Calculated properties

compound & space group & system & method & result & lab value \\
\hline
divanadium pentoxide (V$_{2}$O$_{5}$) & P4/n, #85 & - & r2SCAN+rVV10 & static relative permittivity 30.9 & V2O5 (Pmmn): static permittivity = 14 \\
β-trimagnesium diarsenide & - & - & r2SCAN meta-GGA & E$_{form}$ -0.76 eV per atom & Mg3As2 (phase not stated): formation enthalpy = -440 kJ/mol (298 K, Knudsen effusion mass spectrometry) \\
MgIn2Sn2 & C2/m & - & r2SCAN, from the optical spectrum & free-carrier plasma frequency ω$_{p}$ 7.95 eV & - \\
Tb2RhSi3 & P6/mmm & - & r2SCAN meta-GGA & density 7.28 g/cm3; energy relative to competing phases 5 meV per atom; DOS(E$_{F}$) 0.40 per eV per atom & - \\
LiLuO$_{2}$ & I4$_{1}$/amd, #141 & - & r2SCAN meta-GGA & density 7.47 g/cm3; energy relative to competing phases 8 meV per atom; cohesive energy E$_{c}$ 6.03 eV per atom & - \\
lead polonide (PbPo) & Fm-3m, #225 & (1 1 0) slab & r2SCAN+rVV10 & surface energy σ 0.41 J/m^2 & - \\
RbLiTiO3 & Cmcm & - & r2SCAN meta-GGA & largest principal effective mass of holes 5.98 m_e; vertical energy spacing from the valence band edge to the next band below 0.14 eV; minimum CB to CB+1 separation ΔE$_{min}$ around the CBM 0.79 eV; closest approach in energy of the top valence band to the next lower band around the VBM 0.00 eV & - \\
CsHgScSe$_{3}$ & Pnma, #62 & - & r2SCAN, of the electrons alone, at long wavelengths & double refraction 0.654; refr. index 2.519 & - \\
ZrTa$_{2}$Tc$_{2}$Os & P3m1, #156 & - & r2SCAN meta-GGA & r2SCAN resistivity of a square wire of width 8 nm at 300 K 22.4 uOhm cm & - \\
boron monophosphide (BP) & R3m, #160 & - & r2SCAN meta-GGA & lightest principal electron mass 0.243 m_e; effective electron mass m$_{n}$* in the direction of largest mass 1.183 m_e; m*$_{DOS}$,e 1.574 m_e; interband spacing to the next-higher band at the electron band edge 1.15 eV; hole effective mass in the lightest direction 0.359 m_e; largest principal effective mass of holes 0.617 m_e & BP (zincblende, F-43m): electron mass = 0.67 m_e (300 K) \\
Ca$_{2}$ScVO$_{6}$ & R3, #146 & - & r2SCAN meta-GGA & density 3.90 g/cm3; energy relative to competing phases 73 meV per atom; cohesive energy E$_{c}$ 6.21 eV per atom & - \\
Na2RhH3 & Immm & - & phonons alone in r2SCAN, at 300 K & mean free path of conduction electrons at 300 K with the r2SCAN meta-GGA 32.9 nm & - \\
NaTcO4 & Fd-3m & - & r2SCAN meta-GGA & net spin moment 0.00 μB/atom & - \\
HoCCl & C2/m & - & r2SCAN+rVV10 & mean in-plane plasma energy ħω_p 4.97 eV & - \\
2H delafossite YCuO$_{2}$ & - & - & r2SCAN meta-GGA & r2SCAN high-frequency relative permittivity 4.64 & - \\
Li$_{2}$CoF$_{4}$ & C2/m, #12 & - & r2SCAN+U & V/N 10.5 A^3/atom & - \\